{"compound": "triclinic CaGe2O5", "method": "DFT-HSE06", "theoretical band-gap energy [eV]": 4.56}
{"compound": "VO2F·H2O", "space_group": "Pc", "method": "DFT-HSE06", "theoretical band-gap energy [eV]": 3.62}
{"compound": "CsCl-type osmium monosilicide", "method": "DFT-HSE06", "theoretical band-gap energy [eV]": 0.00, "lab value": "OsSi (cubic, P213): band gap 0.34 eV"}
{"compound": "Mg5Co2O8", "space_group": "Immm", "system": "no spin", "method": "r2SCAN+U", "theoretical band-gap energy [eV]": 1.67}